First-principles data

Pt7Ni2 (P-31m), +0.8% biaxial strain in the (11-20) plane by SevenNet-0 (machine-learned potential) -> volume per atom 15 Å3/atom
MgAl2F8 (C2/m) by HSE06+D3(BJ) -> volume per atom 14 Å3/atom
AlNiP (I4/mmm) by DFT-PBEsol -> volume per atom 13 Å3/atom
GaAl2As2Sb (I-4m2), at 3 GPa by DFT (LDA) -> volume per atom 23 Å3/atom
Nb2Co (I4/mcm), +3% biaxial strain in the (110) plane by PET-OMAD-S (machine-learned potential) -> volume per atom 15 Å3/atom
Y3SnSb4 (Pm-3m) by AM05 -> volume per atom 29 Å3/atom
Hf2TiSe6 (P-3m1) by HSE06+D3(BJ) -> volume per atom 23 Å3/atom
NaSr2LaSe4 (P2/m), -1% biaxial strain in the (001) plane by DFT-PBEsol -> volume per atom 28 Å3/atom